Calculated properties

Fe3CoPt4 in No. 123 | GGA-PBEsol | lowest zone-center optical phonon frequency (negative if imaginary): 55.76 1/cm
PdPtPTe3 in No. 12 | r²SCAN-L (remark: doubtful: it includes the strain energy of another functional's geometry) | E_form: -0.21 eV/atom
Ti6WO12 in No. 148 | MACE-MPA-0 (machine-learned potential) | volume: 10.7 Å^3/atom
ordered Ti2Ge0.5Si0.5 in No. 124, neutral point defect V_Ti, 24-atom cell, chemical potentials of the pure elements | N12 | formation enthalpy: 4.24 eV
Pt3Si in C2/m | LDA | DOS within ~0.4 eV of E_F: 0.328 states/eV per atom
hexagonal W2N3 | LDA | DOS within ~0.4 eV of E_F: 0.412 states/eV per atom
K2Li3Br5 in C2/m | HSE | calculated widest gap in the density of states around E_F: 5.781 eV | calculated E_LUMO − E_HOMO: 5.781 eV
EuCd2Sb2 in P-3m1 | PET-OMat-S (machine-learned potential) | E_form: -0.50 eV/atom